Simulation summary

baddeleyite-type HfO2, Pb_Hf, charge -1, spin 1/2, about C1 symmetry, nucleus: Pb with 7 O at 2.16 to 2.46 Å, part of the defect and with the most spin; HSE (remark: this charge is never the stable one); Voronoi atomic spin population ρ 0.346 electrons; s-orbital spin population in the atom's PAW sphere 0.363 electrons; p-projected spin magnetization within the atom's PAW sphere 0.001 electrons; integrated d spin density inside the atomic PAW sphere 0.001 electrons